Computed values

Compound & Space group & Case & Theory & Remark & Result \\
\hline
Na3HoCl6 & P21/c & - & HSE06 & - & ion-clamped dielectric constant 2.65; optical refractive index 1.63; birefringence 0.008; R (below Eg) 0.057; electronic dipole polarizability 20.4 Å³ per formula unit \\
MgInAlF6 & P312 & - & r²SCAN & - & low-frequency dielectric constant 12.3 \\
Dy2O2CN2 & P-3m1, #164 & electrons as charge carriers & HSE06 & - & peak relaxation-time-normalized power factor at room temperature 3.7 ×10¹⁰ W/(m K² s); peak relaxation-time-normalized power factor at 600 K 13 ×10¹⁰ W/(m K² s); peak relaxation-time-normalized power factor at 900 K 26 ×10¹⁰ W/(m K² s) \\
Ca6VO8 & I4/mmm & - & r2SCAN+U & has imaginary modes; without LO-TO splitting & highest phonon wavenumber at q = 0 (without LO–TO splitting) 575 cm-1 \\
MnSr2As2 & Cmc2_1, #36 & - & r2SCAN+rVV10 and HSE06 & - & largest longitudinal component of the piezoelectric stress tensor in any direction 0.54 C/m2; largest longitudinal piezoelectric modulus d 14.2 pC/N; largest shear piezoelectric modulus d 23.7 pC/N; hydrostatic charge coefficient dh (absolute value) 2.0 pC/N; effective g33 along the optimum direction 105 mV m/N; max. thickness-mode k² 3.5 % \\
Bi2Mg6AsN & Fm-3m, #225 & p-type transport & HSE06 with spin–orbit coupling & - & S (300 K, doping 1e+18 cm⁻³) 384 μV K⁻¹; S (300 K, doping 1e+19 cm⁻³) 197 μV K⁻¹; S (300 K, doping 1e+20 cm⁻³) 68 μV K⁻¹; S (300 K, doping 1e+21 cm⁻³) 52 μV K⁻¹ \\
Te2SeO7 & Pmn2_1, #31 & for T = 300 K & r2SCAN+rVV10 & - & median free path ℓ of the phonons that carry heat 14 nm; median phonon group velocity (heat-carrying modes) 1.8 km s⁻¹; median heat-carrier lifetime 7.6 ps \\
ordered Sr0.25Ca0.75S & Cmmm, #65 & - & r²SCAN & - & vib. free energy (50 K) 35 meV/atom; vib. free energy (100 K) 33 meV/atom; vib. free energy (200 K) 17 meV/atom; vib. free energy (298 K) -8 meV/atom; vib. free energy (600 K) -130 meV/atom; vib. free energy (1000 K) -350 meV/atom \\